{"compound": "Cd4TeSeS2", "space_group": "Cm", "method": "revPBE", "min. optical phonon freq. at Γ (imag. as negative) [1/cm]": 26.60}
{"compound": "half-Heusler TiNiSn", "system": "+2.25% biaxial strain in the (001) plane", "method": "rev-vdW-DF2", "min. optical phonon freq. at Γ (imag. as negative) [1/cm]": 196.6}